crystal; system; method; remark; O 1s BE shift (initial state only) vs. mean O BE of the defect-free film [eV]; defect-induced initial-state shift in the O 1s binding energy of the same atom [eV]
amorphous In-Zn mixed oxide with a molar In-to-Zn ratio of 1:5; "O atom (bonded to 2 In and 2 Zn; 3.45 Å from the defect) at an O vacancy holding one H (charge +1; as H on metal; the missing O was bonded to 4 Zn; nearest metals Zn at 1.9 Å, Zn at 1.9 Å, Zn at 2.1 Å, Zn at 2.6 Å and Zn at 3.2 Å)"; r²SCAN; "not checked against measurements; a learned potential made the glass; without the cell's charged background, about 0.2 eV higher per unit of positive charge; with the core hole its sign may differ"; 0.78; 0.12
amorphous In-Zn oxide (In:Zn = 5:1); "O atom (bonded to 3 In and 1 Zn; 2.65 Å from the defect) at interstitial H (charge -1; as a hydroxyl; nearest metals Zn at 2.5 Å, In at 2.6 Å, In at 2.9 Å, In at 2.9 Å and In at 3.0 Å)"; r²SCAN; "not checked against measurements; a learned potential made the glass; it may ionize in a larger cell; metals trap two of the electrons, and in HSE06 such forms are almost never as stable as charge +1; without the cell's charged background, about 0.2 eV higher per unit of positive charge; with the core hole its sign may differ"; 0.00; -0.35
amorphous Ga-Zn mixed oxide with a molar Ga-to-Zn ratio of 1:1; "O atom (bonded to 2 Ga and 1 Zn; 2.72 Å from the defect) at an O vacancy holding two H (charge 0; as two H on metals; the missing O was bonded to 2 Ga and 1 Zn; nearest metals Ga at 1.7 Å, Ga at 2.0 Å, Zn at 2.4 Å, Zn at 3.0 Å and Zn at 3.3 Å)"; r²SCAN; "not checked against measurements; a learned potential made the glass; with the core hole its sign may differ"; -0.81; -0.13
amorphous In-Ga mixed oxide with a molar In-to-Ga ratio of 1:2; "O atom (bonded to 1 In and 2 Ga; 2.60 Å from the defect) at an O vacancy holding one H (charge -1; as H on metal; the missing O was bonded to 3 Ga; nearest metals Ga at 2.0 Å, Ga at 2.0 Å, Ga at 2.6 Å, In at 3.2 Å and Ga at 3.3 Å)"; r²SCAN; "not checked against measurements; a learned potential made the glass; metals trap two of the electrons, and in HSE06 such forms are almost never as stable as charge +1; without the cell's charged background, about 0.2 eV higher per unit of positive charge; with the core hole its sign may differ"; -0.54; -0.15
amorphous Ga-Zn oxide (Ga:Zn = 2:1); "O atom (bonded to 3 Ga and 1 Zn; to 2 Ga and 1 Zn without the defect; 3.85 Å from the defect) at interstitial H (charge -1; as H on metal; nearest metals Ga at 1.5 Å, Zn at 2.4 Å, Ga at 2.5 Å, Ga at 2.9 Å and Ga at 3.3 Å)"; r²SCAN; "not checked against measurements; a learned potential made the glass; usually not the lowest form at this charge; without the cell's charged background, about 0.2 eV higher per unit of positive charge; with the core hole its sign may differ"; 0.19; 0.03
non-crystalline In–Ga–Zn oxide with [In]:[Ga]:[Zn] = 1:4:1; "O atom (bonded to 1 In, 1 Ga and 1 Zn; 3.18 Å from the defect) at an O vacancy (charge 0; the missing O was bonded to 1 Ga and 2 Zn; nearest metals Zn at 1.5 Å, Ga at 1.7 Å, Zn at 1.9 Å, Ga at 3.2 Å and In at 3.6 Å)"; r²SCAN; "not checked against measurements; a learned potential made the glass; includes a lasting rearrangement of the glass; with the core hole its sign may differ"; -0.55; 0.14
amorphous In-Ga mixed oxide with a molar In-to-Ga ratio of 3:1; "O atom (bonded to 2 In and 1 Ga; 3.35 Å from the defect) at interstitial H (charge -1; as a hydroxyl; nearest metals Ga at 2.3 Å, In at 2.7 Å, In at 2.8 Å, In at 2.9 Å and In at 3.1 Å)"; r²SCAN; "not checked against measurements; a learned potential made the glass; metals trap two of the electrons, and in HSE06 such forms are almost never as stable as charge +1; includes a lasting rearrangement of the glass; without the cell's charged background, about 0.2 eV higher per unit of positive charge; with the core hole its sign may differ"; -0.32; -0.74
non-crystalline In–Ga–Zn oxide with [In]:[Ga]:[Zn] = 4:1:1; "O atom (bonded to 2 In and 1 Ga; 2.60 Å from the defect) at an O vacancy holding two H (charge +2; as one H on metal and a hydroxyl; the missing O was bonded to 3 In and 1 Zn; nearest metals In at 2.1 Å, In at 2.3 Å, Zn at 2.3 Å, In at 2.6 Å and Ga at 3.3 Å)"; r²SCAN; "not checked against measurements; a learned potential made the glass; without the cell's charged background, about 0.2 eV higher per unit of positive charge; with the core hole its sign may differ"; 0.25; 0.17
amorphous In-Ga oxide (In:Ga = 1:5); "O atom (bonded to 3 Ga; 3.12 Å from the defect) at an O vacancy holding one H (charge +1; as H on metal; the missing O was bonded to 3 Ga; nearest metals Ga at 1.5 Å, Ga at 1.9 Å, Ga at 3.4 Å, Ga at 3.6 Å and Ga at 3.6 Å)"; r²SCAN; "not checked against measurements; a learned potential made the glass; includes a lasting rearrangement of the glass; without the cell's charged background, about 0.2 eV higher per unit of positive charge; with the core hole its sign may differ"; 0.16; 0.07
amorphous In-Ga-Zn oxide (In:Ga:Zn = 3:2:1); "O atom (bonded to 2 In and 1 Ga; 2.35 Å from the defect) at an O vacancy holding one H (charge -1; as H on metal; the missing O was bonded to 1 In and 2 Ga; nearest metals Ga at 1.8 Å, In at 2.4 Å, Ga at 2.8 Å, In at 3.4 Å and Ga at 3.5 Å)"; r²SCAN; "not checked against measurements; a learned potential made the glass; it may ionize in a larger cell; metals trap two of the electrons, and in HSE06 such forms are almost never as stable as charge +1; without the cell's charged background, about 0.2 eV higher per unit of positive charge; with the core hole its sign may differ"; -0.26; -0.35
non-crystalline In–Ga–Zn oxide with [In]:[Ga]:[Zn] = 2:3:1; "O atom (bonded to 3 Ga; 2.81 Å from the defect) at interstitial H (charge -1; as a hydroxyl; nearest metals Zn at 2.4 Å, Zn at 2.5 Å, In at 2.6 Å, Ga at 2.9 Å and Ga at 3.3 Å)"; r²SCAN; "not checked against measurements; a learned potential made the glass; metals trap two of the electrons, and in HSE06 such forms are almost never as stable as charge +1; includes a lasting rearrangement of the glass; without the cell's charged background, about 0.2 eV higher per unit of positive charge; with the core hole its sign may differ"; 0.30; 0.01
non-crystalline In–Ga–Zn oxide with [In]:[Ga]:[Zn] = 1:3:2; "O atom (bonded to 3 Ga; 3.02 Å from the defect) at interstitial H (charge -1; as a hydroxyl; nearest metals Zn at 2.7 Å, Ga at 2.7 Å, Ga at 2.9 Å, In at 2.9 Å and Ga at 3.2 Å)"; r²SCAN; "not checked against measurements; a learned potential made the glass; metals trap two of the electrons, and in HSE06 such forms are almost never as stable as charge +1; without the cell's charged background, about 0.2 eV higher per unit of positive charge; with the core hole its sign may differ"; 0.33; -0.41